First-principles data

| formula | symmetry | functional | result |
|---|---|---|---|
| Al4Co3 | R-3m | r2SCAN | imaginary dielectric function ε_2 (interband only) at 0.5 eV 95; imaginary dielectric function ε_2 (interband only) at 0.75 eV 49; imaginary dielectric function ε_2 (interband only) at 1 eV 30; imaginary dielectric function ε_2 (interband only) at 1.25 eV 22; imaginary dielectric function ε_2 (interband only) at 1.5 eV 19; imaginary dielectric function ε_2 (interband only) at 2 eV 14 |
| SrCu7Zn5 | Imm2 | r2SCAN | imaginary dielectric function ε_2 (interband only) at 0.5 eV 108; imaginary dielectric function ε_2 (interband only) at 0.75 eV 58; imaginary dielectric function ε_2 (interband only) at 1 eV 50; imaginary dielectric function ε_2 (interband only) at 1.25 eV 41; imaginary dielectric function ε_2 (interband only) at 1.5 eV 25; imaginary dielectric function ε_2 (interband only) at 2 eV 11 |
| Mg4NiPt2 | R-3m | r2SCAN | imaginary dielectric function ε_2 (interband only) at 3 eV 8.5; imaginary dielectric function ε_2 (interband only) at 5 eV 3.9 |
| FeCo4 | R-3m | r2SCAN | imaginary dielectric function ε_2 (interband only) at 0.5 eV 71; imaginary dielectric function ε_2 (interband only) at 0.75 eV 30; imaginary dielectric function ε_2 (interband only) at 1 eV 16; imaginary dielectric function ε_2 (interband only) at 1.25 eV 11; imaginary dielectric function ε_2 (interband only) at 1.5 eV 8.8; imaginary dielectric function ε_2 (interband only) at 2 eV 13 |